DFT results

At the PBE+D3(BJ) level, ordered ZrS0.5Se1.5 (P-3m1, No. 164) (lattice parameters set to Mo2SSe3 values) shows a DOS near EF (about ±0.4 eV) of 0.731 states/eV per atom.
According to DFT (LDA), HfTa3O8 (Cmmm, No. 65) (remark: doubtful) has a DOS near EF (about ±0.4 eV) of 0.805 states/eV per atom.
According to LAK, FeNi2 (Fmmm, No. 69) has a DOS near EF (about ±0.4 eV) of 0.694 states/eV per atom, a spin polarization near EF of -64.08 % and a largest atomic spin magnetic moment of 3.029 μB.
According to DFT-PBE, Cu2Mn2AsSb (P2_1/m, No. 11) ([100] axis strained uniaxially by -1.5%) has a DOS near EF (about ±0.4 eV) of 0.588 states/eV per atom, a spin polarization near EF of -35.87 %, a largest atomic spin magnetic moment of 3.492 μB, a total energy per atom referenced to zero strain of 0.985 meV atom⁻¹ and a uniaxial stress (+ tensile, − compressive) of -1.473 GPa.
According to DFT (LDA), ScB7P8 (Pmm2) has a DOS near EF (about ±0.4 eV) of 0.170 states/eV per atom.
According to DFT-PBEsol, CaMg9Co2 (P6/mmm, No. 191) has a DOS near EF (about ±0.4 eV) of 0.712 states/eV per atom.
According to rev-vdW-DF2, MoReTe4 (C2/m) has a DOS near EF (about ±0.4 eV) of 0.394 states/eV per atom.
At the DFT-PBE level, WRuO4 (P-42_1m, No. 113) ((001) plane strained biaxially by +3%) shows a DOS near EF (about ±0.4 eV) of 0.356 states/eV per atom.